DFT results

Crystal, Space group, System, Method, Remark, Result
Ca5Sb3, P63/mcm, "In substituting for Sb, 1 in 12", DFT (r2SCAN), -, density of electronic states g(E) within roughly 0.4 eV on either side of the Fermi level 0.258 states/eV per atom
Ni₄AgAl₅, P4/mmm, -, BEEF-vdW, -, density of electronic states g(E) within roughly 0.2 eV on either side of the Fermi level 0.367 states/eV per atom
Ag₈In, I4/mmm, "(100) slab, t_film = 8.7 Å", hybrid DFT (HSE06), doubtful: it includes the strain energy of another functional's geometry, surface energy per unit area 0.9 J m-2
Ti₂Sn₃S₆Se₄, C2/m, -, r2SCAN+D3(BJ), -, density of electronic states g(E) within roughly 0.4 eV on either side of the Fermi level 0.149 states/eV per atom
Hg₂Zn₂SeTe₃, P4̄m2, "Cl incorporated on the Te sublattice (Cl_Te) (next to 2 Hg and 2 Zn), on 1 of 12 sublattice sites", DFT-PBEsol, -, calculated HOMO-LUMO energy gap ΔEHL 0.000 eV
Fe2Rh8PtAuGa4, I4/mmm, -, DFT (r2SCAN), doubtful: it relaxed to a cell whose proportions differ from the given one's by over 8%, ΔEf -0.4 eV atom⁻¹
Mg₅Zn₇Ge₆O₂₄, P1, -, DFT (r2SCAN), -, ε(0) 7
La₄PdPSeS, P2/m, -, BLYP, -, density of electronic states g(E) within roughly 0.4 eV on either side of the Fermi level 0.763 states/eV per atom
CuH₃NCl, I2₁3, "O incorporated on the Cl sublattice (O_Cl), on 1 of 8 sublattice sites", DFT (LDA), doubtful: it includes the strain energy of another functional's geometry, substitutional energy 1.3 eV
Hf₃ZrS₃Se₅, P1, -, B3LYP, -, calculated widest DOS gap near the Fermi level EF 1.611 eV; calculated HOMO-LUMO energy gap ΔEHL 1.611 eV
Mg₇InSn₂, I4/mmm, "(100) slab, t_film = 7.2 Å", MS-B86bl, doubtful: it includes the strain energy of another functional's geometry, surface energy per unit area 0.6 J m-2
WC-type TaN, -, "Lu incorporated on the Ta sublattice (Lu_Ta), on 1 of 18 sublattice sites", r2SCAN+rVV10, -, substitutional energy 1.1 eV